filled skutterudite LaOs$_4$Sb$_{12}$, 6 GPa
functional: DFT-LDA
remark: doubtful
density of electronic states g(E) within roughly 0.4 eV on either side of the Fermi level: 0.311 states/eV per atom